{"formula": "MgCd2ZnS2O2", "sg": "Amm2", "case": "(110) surface, 5.2 Å film", "xc": "SevenNet-l3i5 (machine-learned potential)", "surface energy σ [J m⁻²]": 0.64}